Computed values

With DFT-PBEsol, we obtain for ZnGeNAs [P3m1, #156] (under 2.5 GPa pressure) a V/N of 16.4 Å^3/atom.